First-principles data

PdPtTi₆ (Pm3̄) by SCAN (remark: doubtful: it includes the strain energy of another functional's geometry) => ΔE_mix vs. Pm3̄n Ti₃Pt and Pm3̄n Ti₃Pd 1.959 meV/atom